Calculations on KBa2O6I (R-3) (-0.8% uniaxial strain along [11-20]) with PBEsol yield an effective mass of electrons of 0.62 m₀.
With HISS, we obtain for C13H10N4O5 (C2) (remark: doubtful: the k-points may have missed a band edge, or a crossing of bands) an effective mass of electrons of 3.45 m₀.
Calculations on SiSe2 (P-3m1) ((0001) in-plane biaxial strain of +1.5%) with TASK yield an effective mass of electrons of 0.35 m₀.
With r2SCAN, we obtain for Be2HgZn2Se5 (R3m) (+1.5% [11-20] uniaxial strain) an effective mass of electrons of 0.15 m₀.
Calculations on In2Al2B3N7 (Imm2) with r2SCAN yield an effective mass of electrons of 0.34 m₀.
With HLE17, we obtain for ordered In0.5Al0.5P0.5As0.5 (P3m1) an effective mass of electrons of 0.11 m₀.
Calculations on LiVPtCd (F-43m) with optB88-vdW (remark: doubtful: the gap is so narrow that the bands may be inverted) yield an effective mass of electrons of 0.34 m₀.
Calculations on C6H4BrNO3 (P2_1/c) (pressurized to 1 GPa) with rVV10 (remark: doubtful) yield an effective mass of electrons of 2.04 m₀.
Calculations on CsCdInP2 (C2/m) with WC yield an effective mass of electrons of 0.15 m₀.
Calculations on Cs2CdGeO4 (I-4) with r2SCAN yield an effective mass of electrons of 0.38 m₀.
With PBEsol, we obtain for KYHfTiO6 (F-43m) (with the lattice vectors of KLaHfTiO6) an effective mass of electrons of 0.51 m₀.
With r2SCAN, we obtain for LiYbO2 (I4_1/amd) an effective mass of electrons of 0.46 m₀.
Calculations on C2N2Te3 (Pnma) (ε_biax = +3.6% in the (100) plane, all other strains zero) with rev-vdW-DF2 yield an effective mass of electrons of 0.66 m₀.
With PBEsol, we obtain for KIBr (Cm) (remark: doubtful) an effective mass of electrons of 0.32 m₀.
With LAK, we obtain for Ruddlesden-Popper Sr2SnO4 (I4/mmm) (pressurized to 6 GPa) an effective mass of electrons of 0.37 m₀.
Calculations on C22H18O2 (P-1) (at 1 GPa) with rVV10 (remark: doubtful) yield an effective mass of electrons of 7.13 m₀.
With HSE06, we obtain for CaAl2Te4 (I422) an effective mass of electrons of 0.28 m₀.
With LDA, we obtain for TiSi3C4 (Amm2) (remark: doubtful) an effective mass of electrons of 0.53 m₀.
With PBEsol, we obtain for CaCuAuGeS4 (C2) an effective mass of electrons of 0.30 m₀.
With r2SCAN, we obtain for Mg3In2O6 (R3m) an effective mass of electrons of 0.35 m₀.
Calculations on Sr2MgBN3 (P4/mmm) with r2SCAN yield an effective mass of electrons of 0.21 m₀.
With r2SCAN+D3(BJ), we obtain for C2F6Se (P21/m) (at 3 GPa) an effective mass of electrons of 1.64 m₀.
Calculations on C6H4N2O4 (P2_1/c) (pressurized to 1.5 GPa) with HSE06+D3 yield an effective mass of electrons of 2.20 m₀.
With N12, we obtain for C6ClI2N3O6 (C2) (remark: doubtful) an effective mass of electrons of 5.52 m₀.